Computed values

formula, symmetry, functional, remark, enthalpy of formation [eV/atom]
ScSBr, C2/m, r²SCAN+rVV10, -, -2.1
NaHg2AlS4, No. 121, SCAN, doubtful: it includes the strain energy of another functional's geometry, -0.8